DFT results

At the r2SCAN meta-GGA level, BaSrBiSbO6 [P-1, triclinic] shows a r2SCAN gap without the coupling of 2.35 eV.

At the r2SCAN+rVV10 level, RbHg2BSe4 [I222, orthorhombic] shows an electron density of states mass of 0.17 m_e, an effective density of conduction states at 300 K of 1.8e+18 per cm³, a distance to the next conduction band of 3.22 eV, a hole mass of 1.3 m_e, a hole density of states mass of 1.3 m_e and an effective density of valence states at 300 K of 3.6e+19 per cm³.

According to r2SCAN meta-GGA, intermetallic Ba2PdPtAu6 [C2/m, monoclinic] has a quadrupole coupling size (Pd) of 152 MHz and a highest NQR line (Pd) of 44.0 MHz.

At the r2SCAN+rVV10 level, RbCuPaSe3 [Cmcm] shows a calculated least direct gap of 0.78 eV and a calculated band gap with spin-orbit coupling of 0.62 eV.

At the r2SCAN meta-GGA level, LaRh3PtB (lanthanum rhodium platinum boride) [P6/mmm, hexagonal] shows an electrons per atom (filled shells, Pt 5d) of 8.9, a band centre from the Fermi level (filled shells, Pt 5d) of -2.90 eV, an electrons per atom (filled shells, B 2p) of 2.3 and a band centre from the Fermi level (filled shells, B 2p) of -4.27 eV.

According to r2SCAN meta-GGA, Zr3Pd2In3 [P-62m] (remark: metallic, and in good metals electrons carry most of the heat) has a bulk over shear modulus of 2.56, a longitudinal sound speed of 4.60 km/s, a transverse sound speed of 2.33 km/s, a mean sound speed of 2.61 km/s, a Debye temperature of 285 K and a minimum lattice thermal conductivity of 0.69 W/(m K).

According to r2SCAN meta-GGA, intermetallic Rh8In [I4/mmm, tetragonal] has a field gradient Vzz (In) of 1.74 ×10²¹ V/m², a field gradient's asymmetry (In) of 0.00, a quadrupole coupling size (In) of 32.4 MHz and a highest NQR line (In) of 5.40 MHz.

At the r2SCAN meta-GGA level, intermetallic Nb6OsPt [Pm-3, cubic] shows an electrons per atom (filled shells, Nb 4d) of 4.2, a band centre from the Fermi level (filled shells, Nb 4d) of -2.31 eV, an electrons per atom (filled shells, Os 5d) of 6.8, a band centre from the Fermi level (filled shells, Os 5d) of -2.88 eV, an electrons per atom (filled shells, Pt 5d) of 8.7 and a band centre from the Fermi level (filled shells, Pt 5d) of -4.39 eV.